Calculated properties

Formula	Space group	System	Method	Remark	Result
monoclinic gallium oxide	-	Ge–Be complex (Ge_Ga–Be_Ga), charge 0, on the Ga site with 4 O at 1.84 to 1.87 Å, atom: O with 1 Be at 1.73 Å, 1 Ge at 1.76 Å and 1 Ga at 2.00 Å, 1.7 Å from the defect	r²SCAN ΔSCF	such values missed their lab check	ΔEB(O 1s) relative to the same site in the perfect lattice 0.26 eV; O 1s binding energy minus its site-averaged value in the defect-free lattice 0.38 eV; O 1s BE shift due to initial-state effects, relative to the same lattice site in the pristine bulk 0.20 eV; core-hole screening component of the oxygen 1s XPS chemical shift vs. the same crystallographic site in the defect-free crystal 0.06 eV
the reaction SiH4* + Cl* → SiH3* + HCl* on Si-terminated NiSi2(111) precovered with 9.5 Cl per nm²	-	1.15 nm² cell	r²SCAN+rVV10//rev-vdW-DF2	not checked against measurements; the surface itself rearranges; the layer rearranges into a higher form than its reference, and a lower one may exist	reaction energy with each species adsorbed separately 0.62 eV
BP (F-43m) at 3.12% Si occupancy of the P site (1.3×10²¹ Si atoms per cm³)	-	periodic array of neutral dopants, at the undoped r2SCAN lattice	r2SCAN meta-GGA	the same calculation in HSE06 missed its lab check	effect of spin-orbit interaction on the optical effective mass m*_opt (pure host, rigid bands, equal hole count) 1 %
GaN (P63mc) at a doping level of 2.7×10²¹ cm⁻³ (6.25% substitution of Ga by Hg)	-	periodic array of neutral dopants, at the undoped r2SCAN lattice, no spin-orbit coupling	HSE06 on r²SCAN geometries	not checked against measurements; one dopant per cell can't show mixed charge states	host-band free-carrier density normalised to the dopant density 0.00
unmodified AlN (101̄0) surface	-	ordered monolayer of the thiol C11H24OS (R-SH → RS* + H*, R = 11-hydroxyundecyl, H* on a surface anion), 3.24 molecules per nm², 1 per cell	rev-vdW-DF2	this kind of calculation missed its lab check; such changes were mostly too negative	work function change upon coating (vacuum level shift, no band bending) -1.72 eV
amorphous indium-zinc oxide (1:1 In:Zn)	-	O atom (bonded to 4 In; 3.51 Å from the defect) at an O vacancy with one H 4.1 Å away (charge -1; as H on metal; the missing O was bonded to 2 In and 2 Zn; the metals nearest to the vacant site are Zn at 1.6 Å, In at 1.8 Å, In at 2.5 Å, In at 3.1 Å and Zn at 3.3 Å)	HSE06 on r²SCAN geometries	such values missed their lab check; a learned potential made the glass; metals trap two of the electrons, and in HSE06 such forms are almost never as stable as charge +1	¹⁷O quadrupole coupling C_Q (eQV_zz/h) 2.53 MHz
hydroxylated anatase TiO2(001), with 4.7 terminal OH per nm²	-	surface O atom (bonded to Ti, and to Ti of the adsorbate; accepting an H bond from O; level with the adsorbate-free surface's top heavy atom) beside the adsorbed product of the step O-Ti(NMe2)3* + OH → O-Ti(NMe2)2(OH)* + NMe2 (earlier: Ti(NMe2)4 binds at O-H and loses NMe2 as HNMe2), coverage 0.78 per nm²	HSE06 ΔSCF on r²SCAN+rVV10 geometries	its lab check passed, but had no case like this; the real surface's full reconstruction is left out; the product may have lower forms	O 1s BE (vs. E_vac of the adsorbate-free surface, one-point calibration to experiment) 535.67 eV; ΔBE(O 1s) vs. the substrate peak -0.09 eV
ZrSiO₄ (zirconium silicate)	I4₁/amd	P–La complex (P_Si–La_Zr), charge 0	r2SCAN meta-GGA	such values missed their lab check, which had only other elements	defect-induced change in the 3d binding energy of one zirconium atom 4.5 Å from the center of the defect (initial-state model, relative to the perfect crystal) 0.15 eV
surface-hydroxylated m-ZrO₂(001) having 7.5 bridging hydroxyls (OH) per nm² and then taking up 3.7 HF/nm²	-	removal of one surface atom as ZrF4(g), 1.07 nm² cell	r²SCAN+rVV10	not checked against measurements; an upper bound	lowest removal energy found among the sites, with any ligands supplied by the surface 5.93 eV
reaction AlH3(N(CH3)3)* → AlH3* + N(CH3)3* on Rh(111) precovered with 1.9 acac per nm²	-	1.57 nm² cell, acac: acetylacetonate	r²SCAN+rVV10//rev-vdW-DF2	the same calculation in rev-vdW-DF2 missed its lab check on clean surfaces' barriers; it may split as it lands; the barrier may be too high, as the path starts above the reactants' lowest state; only an estimate, as no saddle converged; the slab's lower magnetic state isn't used	Ea from the adsorbed reactant 2.35 eV
gaseous Ti(NHMe)(NMe2)3⁺	-	doublet, cation of: tris(dimethylamido)(methylamido)titanium	ωB97X-D3(BJ)	-	ZPE correction 8.188 eV
O atom replacing the N of an N dangling bond backed by two Si, near the Si₃N₄ interface on polar GaN faces	-	2.5 Å into the amorphous Si3N4 from interface 2, the N face, (000-1), of GaN against Si3N4	TASK	one site in one model; one charge is only metastable; the glass itself may hold the carrier; its depth differs with its charge; the same calculation in HSE06 missed its lab check	thermodynamic charge-state transition energy (+1/0) from the valence band top of GaN 0.36 eV
Ta5N6	P63/mcm	Au on N's site	optB86b-vdW on r²SCAN geometries	not checked against measurements	solution energy of Au relative to bulk Au and N₂ 5.28 eV
Ti(C₆H₆)₂(g) + SiCl₄(g) + 2 H₂(g) → TiSi(s) + 2 C₆H₆(g) + 4 HCl(g)	-	-	CCSD(T) with measured sublimation enthalpies and rev-vdW-DF2's formation energy of the solid	-	enthalpy change of the reaction at 298 K 1.51 eV
uncovered (111) face of CoSi₂ with a terminal silicon–cobalt–silicon trilayer	-	C atom (bonded to O and Co; one of 7 alike) of intact adsorbed Co2(CO)8, coverage 0.91 per nm²	r²SCAN on r²SCAN+rVV10 geometries	at best metastable, as a reacted form is lower	net Bader charge of the carbon atom in the ground state 1.02 e; C Bader charge (core-hole state, incl. hole charge) 0.36 e; number of electrons gained by the adsorbate on core-hole formation from Bader analysis, which overestimates the charge transfer 0.90; initial-state C 1s CLS range over like atoms (max − min) 0.30 eV
ZrAl₃ (zirconium trialuminide)	I4/mmm	D023 structure, in shear on (001) along [010], other stresses relaxed	r2SCAN meta-GGA	this method missed its lab check	ideal shear strength τ_max (first peak of true stress vs. strain) 14.9 GPa; normalized ideal shear strength τ_max/G 0.161
zincblende SiGe	F4̄3m	Co-for-Si substitution (Co_Si), an ordered alloy, charge 0, spin 1/2, about C3v symmetry, nucleus: Co with 4 Ge at 2.35 to 2.40 Å, part of the defect and with the most spin	PBEsol on HSE06 geometries	not checked against measurements; another electronic state than HSE06's; may be spin-contaminated	CQ(⁵⁹Co) -54.4 MHz
α-cristobalite SiO2(101) with 4.9 single silanols per nm²	-	band of the antisymmetric Si-O stretch of O bonded to two Si (one mode per cell) at the reacting site after the step O-H* + SiMe2(NMe2)2 → O-SiMe(NMe2)2* + CH4, 1.6 nm² cell	rev-vdW-DF2	such values missed their lab check in r2SCAN+rVV10; the product may have lower forms	harmonic wavenumber 1086 cm⁻¹
amorphous Ga-Zn oxide (Ga:Zn = 1:1)	-	O atom (bonded to 1 Ga and 3 Zn; 2.61 Å from the defect) at an O vacancy (charge 0; the missing O was bonded to 1 Ga and 3 Zn; nearest metals Zn at 1.5 Å, Zn at 1.6 Å, Zn at 1.9 Å, Ga at 1.9 Å and Zn at 3.7 Å)	HSE06 on r²SCAN geometries	such values missed their lab check; a learned potential made the glass; the sign means little, as η is near 1	¹⁷O quadrupole coupling C_Q (eQV_zz/h) 2.45 MHz
reaction Hf(cyclo[C(CH2)CHCHCHCH])* → Hf* + cyclo[C(CH2)CHCHCHCH]* on Si-terminated HfSi(210) (axes b < c < a)	-	-	rev-vdW-DF2	this method missed its lab check	Ea from the adsorbed reactant 2.76 eV
SiHI₂ on Si-terminated Mo₅Si₃(110)	-	-	rev-vdW-DF2	-	q_Bader(ads) -0.35 e; ΔΦ_ads at an area of 1.01 nm² per adsorbate 0.25 eV; ω_max of the adsorbate (harmonic) 1456 cm⁻¹
gaseous VOF	-	name: fluorooxovanadium	binary-encounter-Bethe (BEB) theory on G0W0 levels//ωB97X-D3(BJ)	not checked against measurements	peak total electron-impact ionisation cross-section 6.86 Å²; energy of the electron-impact ionisation cross-section maximum 100 eV
bare β-Si₃N₄ (0001) surface	-	C atom (bonded to H, 2 C and Mg) of adsorbed MgCp2 (with a ligand detached from its metal), coverage 0.67 per nm²	r²SCAN on r²SCAN+rVV10 geometries	the surface is metastable, as it has a lower form; partly dissociated, with a bond stretched by over 18%; at best metastable, as a reacted form is lower; less sure, as electrons probably drifted into a level that the hole pulls down	C Bader charge (core-hole state, incl. hole charge) -1.30 e; number of electrons gained by the adsorbate on core-hole formation from Bader analysis, which overestimates the charge transfer 0.20
amorphous Ta₂O₅ slab terminated with OH at an areal density of 4.7 nm⁻²	-	etch step HBr(g) → Br (held as an anion, near the surface but with no covalent bond to it) + H (on 1 O) (HBr splitting its H-Br bond, starting over Ta and O), 1.27 nm² cell	HSE06-D3(BJ)//r²SCAN+rVV10	not checked against measurements; one patch of a glass that a learned potential made; the surface is metastable, as it has a lower form	E_ads = E(surface + reactant) − E(surface) − E(reactant) -0.52 eV; reaction energy from separated reactants to product -1.05 eV